Calculated properties

r2SCAN+rVV10//rev-vdW-DF2 gives O-precovered Rh(111) (7.9 O per nm²) with adsorbed RhH(CO)₄ (1.01 nm² cell) (remark: the same calculation in rev-vdW-DF2 missed its lab check on clean surfaces; a ligand is bound by another atom than usual; the layer rearranges into a higher form than its reference, and a lower one may exist; an adsorbed state may be short-lived; it may split as it lands; a bond is so stretched that an adsorbate may be little more than its pieces; the search may have missed a lower arrangement of the layer; the slab's lower magnetic state isn't used; it binds differently on the clean surface) a change in adsorption energy relative to the clean surface (positive = weaker binding) of 1.98 eV.

RPBE//rev-vdW-DF2 predicts that HCOO on (211)-oriented iridium with a preadsorbed MeCp density of 1.6 × 10¹⁴ cm⁻² (1.82 nm² cell) (remark: the same calculation in rev-vdW-DF2 missed its lab check on clean surfaces; the clean surface's cell may differ in width) has a change in adsorption energy relative to the clean surface (positive = weaker binding) of 0.07 eV.

rev-vdW-DF2 predicts that Si-precovered Mo(110) (10.7 Si per nm²) with adsorbed MoOCl₄ (1.12 nm² cell) (remark: this method missed its lab check on clean surfaces; the surface itself rearranges; an adsorbed state may be short-lived; it may split as it lands; a ligand has nearly left the adsorbed molecule; the clean surface was searched harder than the layer) has a change in adsorption energy relative to the clean surface (positive = weaker binding) of 3.52 eV.

rev-vdW-DF2 predicts that Ru(CH2CHCH2)2(cod) adsorbed on Ru(0001) precovered with 10.1 H per nm² (1.59 nm² cell, cod: 1,5-cyclooctadiene) (remark: this method missed its lab check on clean surfaces; it may split as it lands; the search may have missed a lower arrangement of the layer) has a change in adsorption energy relative to the clean surface (positive = weaker binding) of 0.21 eV.